## RuSi2 [Fm-3m], on the lattice of CoSi2
RPBE results
electronic DOS g(E_F): 0.702 states/eV per atom

## TaSiC2 [P63mc]
GGA-PBEsol results
electronic DOS g(E_F): 0.351 states/eV per atom

## FeRu3Zn2Pb2 [I4mm], on the lattice of FeRu3Zn2Ge2
GGA-PBE results
electronic DOS g(E_F): 0.851 states/eV per atom
electron spin polarization in an energy window around E_F: -50.59 %
largest local magnetic moment (spin contribution): 1.930 μB

## bcc elemental iron, +2.25% uniaxial strain along [110], other dimensions held
GGA-PBEsol results
electronic DOS g(E_F): 0.979 states/eV per atom
average v_F: 4.040 10⁵ m/s
electron spin polarization in an energy window around E_F: 50.29 %
largest local magnetic moment (spin contribution): 2.199 μB
uniaxial stress (tension positive): 7.504 GPa
lab value: unstrained Fe (bcc, Im-3m): ordered moment = 2.22 μB (for Fe, polarised neutron diffraction)